Simulation summary

At the PBEsol level, K1 O1 Se1 Ti1 (space group Pmm2, #25) (+0.75% biaxial strain in the (100) plane) shows a unit-cell edge length a of 3.474 Å, a lattice parameter b of 4.279 Å, a unit cell dimension c of 6.280 Å, a ρ of 3.236 g/cc, an average distance from each atom to its closest neighbor of 2.242 Å and a shortest O–neighbor distance in the first coordination shell of 1.914 Å.
At the CHGNet 0.3.0 (machine-learned potential) level, α-Cr2O3 (-3% biaxial strain in the (0001) plane) shows a total energy per atom referenced to zero strain of 15.00 meV atom⁻¹ and an average in-plane normal stress (+ tensile, − compressive) of -7.788 GPa.
According to SevenNet-l3i5 (machine-learned potential), Au1 Cu1 Pd1 Sn1 (space group P3m1, #156) has an atomic volume of 19 Å^3/atom.
According to PBEsol, Co1 Cu2 Pd3 Sn6 (space group P-3m1, #164) (-1% uniaxial strain along [0001]) has a unit-cell edge length a of 4.064 Å, a unit cell dimension c of 15.61 Å, a ρ of 9.056 g/cc, an average distance from each atom to its closest neighbor of 2.603 Å, a shortest Co–neighbor distance in the first coordination shell of 2.446 Å and a distance from cobalt to the furthest atom in its first coordination sphere of 2.599 Å.
According to HSE06@PBE, Hg3 Mg2 S1 Te4 (space group Cm, #8) has a calculated E_g of 0.9 eV.
At the PBE level, Pt3Sb (space group I4/mmm) shows a unit-cell edge length a of 3.987 Å, a unit cell dimension c of 17.32 Å, a ρ of 17.06 g/cc, an average distance from each atom to its closest neighbor of 2.806 Å, a shortest Pt–neighbor distance in the first coordination shell of 2.801 Å and a distance from platinum to the furthest atom in its first coordination sphere of 3.091 Å. In experiments on it, a = 3.94, c = 16.96 Å (D023).
According to PET-OMat-S (machine-learned potential), Cu1 Ni1 Si2 (space group Pmn2_1, #31) has a frequency of the lowest Γ-point optical mode (negative values denote imaginary frequencies) of 111.9 cm-1.
According to LDA, Ga1 N2 P1 (space group P-62m, #189) has a calculated E_g of 0.0 eV.